With PBEsol, we obtain for the (101) surface of VRh (P4/mmm) (4.3 Å film) (remark: doubtful: the cells may differ in a second way, such as a distortion that only some of them made, so their differences needn't come from the stated change) an electron work function of 4.84 eV.
With r²SCAN, we obtain for Ru8Si9Ge3 (C2) (remark: doubtful: the cells may differ in a second way, such as a distortion that only some of them made, so their differences needn't come from the stated change) a heat of formation of -0.51 eV atom⁻¹.